formula; space group; functional; result
sodium selenide NaSe; No. 194; DFT (PBEsol); "C44 11.25 GPa; isotropic Poisson ratio (VRH) 0.296; longitudinal sound velocity v_l (polycrystalline) 3.450 km/s; transverse elastic wave velocity in the polycrystal 1.857 km/s; Debye temperature (elastic) 212.1 K"
intermetallic Pt4PdAu; No. 123; EAM (force field); "C44 54.70 GPa; isotropic Poisson ratio (VRH) 0.404; longitudinal sound velocity v_l (polycrystalline) 3.909 km/s; transverse elastic wave velocity in the polycrystal 1.568 km/s; Debye temperature (elastic) 212.8 K"
intermetallic Hf3Zr3GaBi2; No. 189; PET-MAD-S 1.6 (machine-learned potential); "C44 59.09 GPa; isotropic Poisson ratio (VRH) 0.286; longitudinal sound velocity v_l (polycrystalline) 3.981 km/s; transverse elastic wave velocity in the polycrystal 2.179 km/s; Debye temperature (elastic) 256.2 K"
intermetallic YCoGa; No. 189; SevenNet-0 (machine-learned potential); "C44 34.40 GPa; isotropic Poisson ratio (VRH) 0.396; longitudinal sound velocity v_l (polycrystalline) 4.331 km/s; transverse elastic wave velocity in the polycrystal 1.799 km/s; Debye temperature (elastic) 231.7 K"
intermetallic V7Co; No. 139; MEAM (force field); "C44 50.74 GPa; isotropic Poisson ratio (VRH) 0.347; longitudinal sound velocity v_l (polycrystalline) 5.959 km/s; transverse elastic wave velocity in the polycrystal 2.882 km/s; Debye temperature (elastic) 407.5 K"
Cd1 Cu2 S4 Si1; No. 121; PET-MAD-S 1.6 (machine-learned potential); "C44 37.36 GPa; isotropic Poisson ratio (VRH) 0.341; longitudinal sound velocity v_l (polycrystalline) 5.083 km/s; transverse elastic wave velocity in the polycrystal 2.498 km/s; Debye temperature (elastic) 312.5 K"
AgCuIn2Te4; I-42m; SOGGA; "C44 23.69 GPa; highest zone-center phonon frequency of the computed cell 179.7 cm⁻¹; isotropic Poisson ratio (VRH) 0.347; longitudinal sound velocity v_l (polycrystalline) 3.429 km/s; transverse elastic wave velocity in the polycrystal 1.661 km/s; Debye temperature (elastic) 177.2 K"
Cd1 Li2 Se4 Si1; No. 121; DFT (PBEsol); "C44 15.28 GPa; isotropic Poisson ratio (VRH) 0.330; longitudinal sound velocity v_l (polycrystalline) 3.714 km/s; transverse elastic wave velocity in the polycrystal 1.872 km/s; Debye temperature (elastic) 218.5 K"